First-principles data

| Compound | Theory | Remark | Result |
|---|---|---|---|
| Os grown pseudomorphically on Nb(110) | DFT (PBEsol) | the same calculation in r2SCAN+rVV10 missed its lab check on wetting; a stack has a lower form in a 2×2 cell | differential formation energy per atom of monolayer 1, unstrained bulk metal reference (wetting if negative) 0.49 eV; film growth energy per atom for monolayer 2, referenced to the relaxed bulk metal 0.85 eV; film growth energy per atom for monolayer 3, referenced to the relaxed bulk metal 0.55 eV; change in surface energy on adding the first monolayer, relative to the bulk metal 1.04 J/m^2; per-atom atomization energy of the first adsorbed monolayer, to free atoms and the bare substrate 8.97 eV; burial energy per atom of the first monolayer, below the substrate's top layer -0.35 eV |
| pseudomorphic Zn on Ir(110) | DFT (PBEsol) | the same calculation in r2SCAN+rVV10 missed its lab check on wetting | differential formation energy per atom of monolayer 1, unstrained bulk metal reference (wetting if negative) -1.50 eV; film growth energy per atom for monolayer 2, referenced to the relaxed bulk metal 0.09 eV; film growth energy per atom for monolayer 3, referenced to the relaxed bulk metal -0.14 eV; change in surface energy on adding the first monolayer, relative to the bulk metal -2.31 J/m^2; per-atom atomization energy of the first adsorbed monolayer, to free atoms and the bare substrate 3.08 eV; burial energy per atom of the first monolayer, below the substrate's top layer 1.25 eV |
| W grown pseudomorphically on Mo(100) | RPBE | the same calculation in r2SCAN+rVV10 missed its lab check on wetting | differential formation energy per atom of monolayer 1, unstrained bulk metal reference (wetting if negative) 0.43 eV; film growth energy per atom for monolayer 2, referenced to the relaxed bulk metal 0.06 eV; film growth energy per atom for monolayer 3, referenced to the relaxed bulk metal -0.02 eV; change in surface energy on adding the first monolayer, relative to the bulk metal 0.69 J/m^2; per-atom atomization energy of the first adsorbed monolayer, to free atoms and the bare substrate 7.22 eV; burial energy per atom of the first monolayer, below the substrate's top layer -0.46 eV |
| pseudomorphic Zr on clean ZrN(100) | DFT (PBEsol) | the same calculation in r2SCAN+rVV10 missed its lab check on wetting | differential formation energy per atom of monolayer 1, unstrained bulk metal reference (wetting if negative) 0.01 eV; film growth energy per atom for monolayer 2, referenced to the relaxed bulk metal -0.03 eV; film growth energy per atom for monolayer 3, referenced to the relaxed bulk metal 0.00 eV; change in surface energy on adding the first monolayer, relative to the bulk metal 0.02 J/m^2; per-atom atomization energy of the first adsorbed monolayer, to free atoms and the bare substrate 6.78 eV |
| Ir grown pseudomorphically on W(100) | RPBE | the same calculation in r2SCAN+rVV10 missed its lab check on wetting | differential formation energy per atom of monolayer 1, unstrained bulk metal reference (wetting if negative) -1.06 eV; film growth energy per atom for monolayer 2, referenced to the relaxed bulk metal 0.74 eV; film growth energy per atom for monolayer 3, referenced to the relaxed bulk metal 0.50 eV; change in surface energy on adding the first monolayer, relative to the bulk metal -1.67 J/m^2; per-atom atomization energy of the first adsorbed monolayer, to free atoms and the bare substrate 7.59 eV; burial energy per atom of the first monolayer, below the substrate's top layer 1.35 eV |
| Ir grown pseudomorphically on Au(100) | RPBE | the same calculation in r2SCAN+rVV10 missed its lab check on wetting | differential formation energy per atom of monolayer 1, unstrained bulk metal reference (wetting if negative) 2.00 eV; film growth energy per atom for monolayer 2, referenced to the relaxed bulk metal -0.34 eV; film growth energy per atom for monolayer 3, referenced to the relaxed bulk metal 0.34 eV; change in surface energy on adding the first monolayer, relative to the bulk metal 3.64 J/m^2; per-atom atomization energy of the first adsorbed monolayer, to free atoms and the bare substrate 4.53 eV; burial energy per atom of the first monolayer, below the substrate's top layer -0.77 eV |
| Ru grown pseudomorphically on Nb(110) | RPBE | the same calculation in r2SCAN+rVV10 missed its lab check on wetting | differential formation energy per atom of monolayer 1, unstrained bulk metal reference (wetting if negative) 0.00 eV; film growth energy per atom for monolayer 2, referenced to the relaxed bulk metal 0.75 eV; film growth energy per atom for monolayer 3, referenced to the relaxed bulk metal 0.38 eV; change in surface energy on adding the first monolayer, relative to the bulk metal -0.01 J/m^2; per-atom atomization energy of the first adsorbed monolayer, to free atoms and the bare substrate 5.98 eV; burial energy per atom of the first monolayer, below the substrate's top layer -0.04 eV |
| Co grown pseudomorphically on Ru(0001) | r²SCAN+rVV10 | this method missed its lab check on wetting; the reference is hcp Co, though this method puts fcc lower | differential formation energy per atom of monolayer 1, unstrained bulk metal reference (wetting if negative) 0.04 eV; film growth energy per atom for monolayer 2, referenced to the relaxed bulk metal 0.11 eV; film growth energy per atom for monolayer 3, referenced to the relaxed bulk metal 0.18 eV; change in surface energy on adding the first monolayer, relative to the bulk metal 0.10 J/m^2 |
| Hf grown pseudomorphically on Mg(0001) | DFT (PBEsol) | the same calculation in r2SCAN+rVV10 missed its lab check on wetting | differential formation energy per atom of monolayer 1, unstrained bulk metal reference (wetting if negative) 1.02 eV; film growth energy per atom for monolayer 2, referenced to the relaxed bulk metal -0.30 eV; film growth energy per atom for monolayer 3, referenced to the relaxed bulk metal 0.08 eV; change in surface energy on adding the first monolayer, relative to the bulk metal 1.87 J/m^2; per-atom atomization energy of the first adsorbed monolayer, to free atoms and the bare substrate 6.04 eV; burial energy per atom of the first monolayer, below the substrate's top layer -0.54 eV |
| Pt grown pseudomorphically on Ag(110) | RPBE | the same calculation in r2SCAN+rVV10 missed its lab check on wetting | differential formation energy per atom of monolayer 1, unstrained bulk metal reference (wetting if negative) 0.68 eV; change in surface energy on adding the first monolayer, relative to the bulk metal 0.87 J/m^2; per-atom atomization energy of the first adsorbed monolayer, to free atoms and the bare substrate 4.15 eV; burial energy per atom of the first monolayer, below the substrate's top layer -0.50 eV |
| pseudomorphic Ir on TiN(111) with 1 ML O in place of the next N layer | r²SCAN+rVV10 | this method missed its lab check on wetting; an idealized termination | differential formation energy per atom of monolayer 1, unstrained bulk metal reference (wetting if negative) 2.92 eV; film growth energy per atom for monolayer 2, referenced to the relaxed bulk metal 0.06 eV; film growth energy per atom for monolayer 3, referenced to the relaxed bulk metal 0.39 eV; change in surface energy on adding the first monolayer, relative to the bulk metal 6.05 J/m^2; per-atom atomization energy of the first adsorbed monolayer, to free atoms and the bare substrate 4.66 eV |
| V grown pseudomorphically on Zn(0001) | r²SCAN+rVV10 | this method missed its lab check on wetting | differential formation energy per atom of monolayer 1, unstrained bulk metal reference (wetting if negative) 1.15 eV; film growth energy per atom for monolayer 2, referenced to the relaxed bulk metal 0.02 eV; film growth energy per atom for monolayer 3, referenced to the relaxed bulk metal 0.12 eV; change in surface energy on adding the first monolayer, relative to the bulk metal 3.16 J/m^2; per-atom atomization energy of the first adsorbed monolayer, to free atoms and the bare substrate 3.76 eV; burial energy per atom of the first monolayer, below the substrate's top layer -0.61 eV |